Calculated properties

| Crystal | Symmetry | Functional | Remark | ΔH_mix relative to InGaS2 (R3m) and InGaTe2 (R3m) [meV per atom] |
|---|---|---|---|---|
| GaInTeS | #160 | r2SCAN+rVV10+SOC | doubtful: it includes the strain energy of another functional's geometry | 107.3 |